[r2SCAN meta-GGA] Nb2SiC (space group P63/mmc), on the lattice of Nb2GaC: calculated bandgap = 0.00 eV
[rVV10] Mg2PbI6 (space group C2/m): hole effective mass (harmonic mean over directions) = 0.885 m₀, Hill shear modulus = 8.28 GPa, Hill Young's modulus EH = 21.55 GPa, ν (Hill average) = 0.301
[r2SCAN+D3(BJ)+SOC] Hf2PdAu3 (space group P4mm): calculated bandgap = 0.00 eV
[HSE06 hybrid DFT] K2AuCoO4 (space group Pm): maximum local spin moment = 1.786 μ_B